Computed values

At the r²SCAN level, MnCo$_2$ (I4/mmm, no. 139) shows a volume per atom of 11.6 Å^3/atom.